Calculated properties

WC run on S2Sc3 [R-3m] finished: density of states within about 0.2 eV of the Fermi energy = 0.967 states/eV per atom
HISS run on AsB4N2P [P3m1] finished: cell volume per atom = 9.0 Å³ per atom
HSE06 hybrid DFT run on ordered Cd0.75Zn0.25Se [Amm2], +2.4% shear strain between [010] and [100] finished: lowest optical-branch frequency at the BZ center (negative for an imaginary mode) = 37.43 1/cm
DFT (PBEsol) run on Hg2MgTe3 [Cmc2_1] finished: cell volume per atom = 34.1 Å³ per atom
MS1 run on Hf2TiSb [P4/mmm] finished: cell volume per atom = 20.4 Å³ per atom
HSEsol run on CoO6PbRu [P312], at 6 GPa (remark: doubtful) finished: computed band gap = 1.08 eV
MACE-MPA-0 (machine-learned potential) run on Cu5Ge [R32] finished: cell volume per atom = 12.5 Å³ per atom
HSE06 hybrid DFT run on CsInTe2 [I-4m2] finished: computed band gap = 1.42 eV; vs experiment: CsInTe2 (I4/mcm): band gap 2.16 eV